DFT results

- dilute solid solution of hafnium in rhodium at 740 °C: PBEsol barriers and modes in the five-frequency model log10 of the impurity diffusion coefficient in cm² s⁻¹ -20.74
- As solute in Cu under +0.8 GPa at T = 750 °C: PBEsol barriers and modes in the five-frequency model (remark: positive pressure is hydrostatic tension) log10 of the impurity diffusion coefficient in cm² s⁻¹ -10.54
- dilute solid solution of tin in copper at 375 °C: PBEsol barriers and modes in the five-frequency model log10 of the impurity diffusion coefficient in cm² s⁻¹ -15.89
- dilute solid solution of lead in iridium at 770 °C: PBEsol barriers and modes in the five-frequency model log10 of the impurity diffusion coefficient in cm² s⁻¹ -21.69
- Au solute in Cu under −0.9 GPa at T = 410 °C: PBEsol barriers and modes in the five-frequency model (remark: positive pressure is hydrostatic tension) log10 of the impurity diffusion coefficient in cm² s⁻¹ -17.17
- In in Ag at 445 °C and −0.5 GPa: PBEsol barriers and modes in the five-frequency model (remark: positive pressure is hydrostatic tension) log10 of the impurity diffusion coefficient in cm² s⁻¹ -13.77
- Sb solute in Ag under −1.5 GPa at T = 370 °C: PBEsol barriers and modes in the five-frequency model (remark: positive pressure is hydrostatic tension) log10 of the impurity diffusion coefficient in cm² s⁻¹ -15.18
- Bi solute in Ag under +0.4 GPa at T = 350 °C: PBEsol barriers and modes in the five-frequency model (remark: positive pressure is hydrostatic tension) log10 of the impurity diffusion coefficient in cm² s⁻¹ -14.01
- Sb solute in Rh under −1.5 GPa at T = 150 °C: PBEsol barriers and modes in the five-frequency model (remark: positive pressure is hydrostatic tension) log10 of the impurity diffusion coefficient in cm² s⁻¹ -46.15
- dilute solid solution of lead in aluminum at 145 °C: PBEsol barriers and modes in the five-frequency model log10 of the impurity diffusion coefficient in cm² s⁻¹ -13.87
- Si solute in Al under +0.7 GPa at T = 155 °C: PBEsol barriers and modes in the five-frequency model (remark: positive pressure is hydrostatic tension) log10 of the impurity diffusion coefficient in cm² s⁻¹ -16.41
- Sn in Ag at 500 °C and +0.6 GPa: PBEsol barriers and modes in the five-frequency model (remark: positive pressure is hydrostatic tension) log10 of the impurity diffusion coefficient in cm² s⁻¹ -11.88
- Ga in Ag at 415 °C and −1.2 GPa: PBEsol barriers and modes in the five-frequency model (remark: positive pressure is hydrostatic tension) log10 of the impurity diffusion coefficient in cm² s⁻¹ -14.30